{"compound": "Mg4NbOS4", "space_group": "#8", "method": "HSE", "remark": "doubtful: the cell and its end members may not have kept one structure", "energy of mixing from Mg4NbO5 and Mg4NbS5 in the I4/m structure [meV/atom]": 89.24}
{"compound": "Mg4NbS3O2", "space_group": "Cm", "method": "AM05", "remark": "doubtful: it includes the strain energy of another functional's geometry", "energy of mixing from Mg4NbO5 and Mg4NbS5 in the I4/m structure [meV/atom]": 132.7}